Calculated properties

initially clean Mo(110) with 21.5 H atoms added per nm², recoil ejection of Mo from the surface, Mo kicked along the outward surface normal with 10.13 eV, bonded by 10 Mo-Mo and 4 Mo-H bonds, 1.17 Å beneath the topmost atom, 0.84 nm² supercell, T = 0 K, single trajectory by r2SCAN molecular dynamics -> outward z-displacement of Mo at time 112.48 fs 3.51 Å, outward z-displacement of Mo at time 149.63 fs 4.01 Å, outward z-displacement of Mo at time 202.14 fs 4.51 Å